Computed values

[HSE06] ZrGeO4 (zirconium germanate) [I41/a, no. 88], (001) in-plane biaxial strain of +0.75%: computed smallest direct gap = 5.839 eV, strain energy = 1.757 meV atom⁻¹, average of the two in-plane principal stresses (tension taken as positive) = 3.578 GPa